Simulation summary

We ran SCAN on As1 Te1 (space group Fm-3m, cubic) (+2.4% shear strain between [001] and [110]) (remark: doubtful: the k-mesh, or the interpolation on it, may be too coarse) and found that its energy relative to the unstrained cell is 0.173 meV/atom and its shear stress is 0.210 GPa.
We ran r2SCAN+D3(BJ) on C12H16CdN2S8 (space group C2/m) (+1.6% biaxial strain in the (010) plane, other dimensions held) and found that its energy relative to the unstrained cell is 0.753 meV/atom and its mean in-plane stress, positive in tension is 0.546 GPa.
We ran PET-OMat-S (machine-learned potential) on Co5Ge3 (space group Cmmm) (+1.2% biaxial strain in the (010) plane) and found that its energy relative to the unstrained cell is 3.158 meV/atom and its mean in-plane stress, positive in tension is 3.510 GPa.
When Cu2 Hf1 Mn1 S4 (space group I-42m, tetragonal) (+2% biaxial strain in the (010) plane, other dimensions held) is calculated with PET-OMat-S (machine-learned potential), the energy relative to the unstrained cell is 7.716 meV/atom and the mean in-plane stress, positive in tension is 2.911 GPa.
When O2 Sr1 (space group I4/mmm, tetragonal) (+1% uniaxial strain along [100]) is calculated with r2SCAN+SOC, the energy relative to the unstrained cell is 0.604 meV/atom and the uniaxial stress, positive in tension is 1.418 GPa.
We ran r2SCAN on Be2 Hg2 Se1 Te3 (space group P3m1, trigonal) (+0.8% biaxial strain in the (10-10) plane) and found that its energy relative to the unstrained cell is 0.995 meV/atom and its mean in-plane stress, positive in tension is 0.711 GPa.
When PbHg3SSe3 (space group P3m1) (-1.5% biaxial strain in the (0001) plane) is calculated with vdW-DF3-opt2, the energy relative to the unstrained cell is 2.771 meV/atom and the mean in-plane stress, positive in tension is -0.936 GPa.
We ran EAM (force field) on TaW3 (space group Immm) (-1.5% biaxial strain in the (100) plane) and found that its energy relative to the unstrained cell is 10.43 meV/atom and its mean in-plane stress, positive in tension is -6.854 GPa.
When AlGa4NP4 (space group P1) (-1.6% biaxial strain in the (001) plane) is calculated with PET-OMAD-S (machine-learned potential), the energy relative to the unstrained cell is 5.005 meV/atom and the mean in-plane stress, positive in tension is -2.814 GPa.
When scheelite-type KTcO₄ (+0.8% biaxial strain in the (001) plane) is calculated with PBEsol, the energy relative to the unstrained cell is 0.084 meV/atom and the mean in-plane stress, positive in tension is 0.284 GPa.
We ran PET-OMat-S+D3(BJ) (machine-learned potential) on Al1 Fe2 Ga1 Rh2 Ti2 (space group P-4m2, tetragonal) (+2.25% shear strain between [100] and [001]) and found that its energy relative to the unstrained cell is 2.416 meV/atom and its shear stress is 2.672 GPa.
We ran PET-OMat-S (machine-learned potential) on Ca1 Ir1 Pt1 Sn4 Sr1 (space group Amm2, orthorhombic) (+1% biaxial strain in the (001) plane, other dimensions held) and found that its energy relative to the unstrained cell is 2.367 meV/atom and its mean in-plane stress, positive in tension is 1.518 GPa.
We ran PET-OMat-S+D3(BJ) (machine-learned potential) on tetragonal tungsten bronze K₃Li₂Nb₅O₁₅ (space group P4/mbm, tetragonal) (+3% biaxial strain in the (110) plane) and found that its energy relative to the unstrained cell is 24.44 meV/atom and its mean in-plane stress, positive in tension is 9.456 GPa.
We ran r2SCAN+D3(BJ) on MoS2 (space group P-6m2) (+1.5% biaxial strain in the (0001) plane) and found that its energy relative to the unstrained cell is 6.746 meV/atom and its mean in-plane stress, positive in tension is 4.029 GPa.
We ran PET-MAD-S 1.6 (machine-learned potential) on Nb1 O11 Pb1 Ta1 V2 (space group R3m, rhombohedral) (-1% biaxial strain in the (0001) plane) and found that its energy relative to the unstrained cell is 1.901 meV/atom and its mean in-plane stress, positive in tension is -1.960 GPa.
We ran SevenNet-0+D3(BJ) (machine-learned potential) on Cd3Zn5S6Te2 (space group P3m1) (+1.6% biaxial strain in the (0001) plane) and found that its energy relative to the unstrained cell is 3.568 meV/atom and its mean in-plane stress, positive in tension is 1.477 GPa.